Simulation summary

With rev-vdW-DF2, we obtain for SiFI2 on the Ni/Si-terminated (111) surface of NiSi a shortest adsorbate-to-substrate Si–Ni bond distance of 2.18 Å, a shortest adsorbate-to-substrate I–Si bond distance of 2.70 Å, a F–Si bond length in the adsorbate of 1.61 Å and a max. Si-I bond length (adsorbate) of 2.75 Å.
Calculations on SiN(CH3)2 adsorbate on Ni-terminated δ-Ni2Si(100) (lattice axes b < a < c) with rev-vdW-DF2 yield a shortest adsorbate-to-substrate Si–Ni bond distance of 2.23 Å, a d_min(Si_ads-Si_surf) of 2.75 Å, a C–N bond length in the adsorbate of 1.46 Å and a N–Si bond length in the adsorbate of 1.72 Å.
With rev-vdW-DF2, we obtain for Si2 on the Al/Ni-terminated (110) surface of NiAl a shortest adsorbate-to-substrate Si–Ni bond distance of 2.34 Å, a shortest adsorbate-to-substrate Si–Al bond distance of 2.70 Å and an internal Si-Si bond length of the adsorbate of 2.47 Å.
With rev-vdW-DF2, we obtain for Si(CH3)3 on Ni(111) a shortest adsorbate-to-substrate Si–Ni bond distance of 2.53 Å and a C–Si bond length in the adsorbate of 1.91 Å.